DFT results

Within DFT (PBEsol), Ca2N (R-3m) (+1.5% biaxial strain in the (0001) plane, other dimensions held) is found to have a mean distance to the nearest neighbour of 2.422 Å, a shortest distance from Ca to its first shell of neighbours of 2.422 Å and a longest distance from Ca to its first shell of neighbours of 2.422 Å.
Within DFT (PBEsol), AlRu₂Mo (P4/mmm, #123) (fixed TiRu₂Al cell) is found to have a mean distance to the nearest neighbour of 2.606 Å and a mean distance from the Mo site to its 8 nearest neighbours of 2.606 Å.
Within DFT (PBEsol), ScLiS₂ (R-3m, #166) (+2.25% strain along the [1-100] axis, no transverse cell relaxation) is found to have a mean distance to the nearest neighbour of 2.579 Å, a shortest distance from S to its first shell of neighbours of 2.564 Å and a longest distance from S to its first shell of neighbours of 2.662 Å.
Within DFT (PBEsol), MoNbTaC₂ (R3m, #160) (fixed TaVMoC₂ cell) is found to have a mean distance to the nearest neighbour of 2.100 Å and a mean distance from the Nb site to its 6 nearest neighbours of 2.176 Å.
Within DFT (PBEsol), lithium aluminide (LiAl) (Fd-3m, #227) (fixed LiZn cell) is found to have a mean distance to the nearest neighbour of 2.625 Å and a mean distance from the Al site to its 8 nearest neighbours of 2.625 Å.
Within DFT (PBEsol), C15 V₂Zr (Fd-3m, #227) (fixed ZrMo₂ cell) is found to have a mean distance to the nearest neighbour of 2.818 Å and a mean distance from the V site to its 6 nearest neighbours of 2.665 Å.
Within DFT (PBEsol), delafossite copper(I) gallium oxide (R-3m, #166) (+3.6% strain along the [0001] axis, no transverse cell relaxation) is found to have a mean distance to the nearest neighbour of 1.932 Å, a shortest distance from O to its first shell of neighbours of 1.905 Å and a longest distance from O to its first shell of neighbours of 2.015 Å.
Within DFT (PBEsol), α-zirconium (ε_biax = +2% in the (0001) plane, all other strains zero) is found to have a mean distance to the nearest neighbour of 3.174 Å, a shortest distance from Zr to its first shell of neighbours of 3.174 Å and a longest distance from Zr to its first shell of neighbours of 3.245 Å.
Pt₂RhIr (P3m1, #156) (fixed IrRhAl₂ cell) was studied in DFT (PBEsol), where its mean distance to the nearest neighbour equals 2.621 Å and its mean distance from the Pt site to its first shell of neighbours equals 2.728 Å.
ZrTa₂C₃ (I4/mmm, #139) (fixed Hf₂ZrC₃ cell) was studied in DFT (PBEsol), where its mean distance to the nearest neighbour equals 2.275 Å and its mean distance from the Ta site to its 6 nearest neighbours equals 2.305 Å.
rock-salt scandium(III) nitride (Fm-3m, #225) (+2% strain along the [001] axis, no transverse cell relaxation) was studied in r2SCAN meta-GGA, where its mean distance to the nearest neighbour equals 2.249 Å, its shortest distance from Sc to its first shell of neighbours equals 2.249 Å and its longest distance from Sc to its first shell of neighbours equals 2.294 Å.
Within DFT (PBEsol), TiAu2Al (Fm-3m) (on the lattice of ScAu2Al) is found to have a mean distance to the nearest neighbour of 2.818 Å and a mean distance from the Ti site to its 8 nearest neighbours of 2.818 Å.
HfTa₃C₄ (P4/mmm, #123) (fixed Ta₃TiC₄ cell) was studied in DFT (PBEsol), where its mean distance to the nearest neighbour equals 2.193 Å and its mean distance from the Hf site to its 6 nearest neighbours equals 2.213 Å.
delafossite silver indium oxide (R-3m, #166) (ε_biax = +1% in the (0001) plane, all other strains zero) was studied in DFT (PBEsol), where its mean distance to the nearest neighbour equals 2.102 Å, its shortest distance from In to its first shell of neighbours equals 2.186 Å and its longest distance from In to its first shell of neighbours equals 2.186 Å.
VCsBr₃ (P6₃/mmc, #194) (fixed CsCdBr₃ cell) was studied in DFT (PBEsol), where its mean distance to the nearest neighbour equals 2.866 Å and its mean distance from the V site to its 6 nearest neighbours equals 2.627 Å.
Within DFT (PBEsol), NaGe₂ (P-3m1, #164) (fixed SrGe₂ cell) is found to have a mean distance to the nearest neighbour of 2.740 Å and a mean distance from the Na site to its 6 nearest neighbours of 3.173 Å.